Calculated properties

r2SCAN gives TiRh2Ge2 [I4/mmm] an average DOS within approximately ±0.2 eV of the Fermi level of 0.547 states/eV per atom.
MS-B86bl predicts that Al3 Ge1 Sr2 [Pmm2, orthorhombic] has an average DOS within approximately ±0.2 eV of the Fermi level of 0.318 states/eV per atom.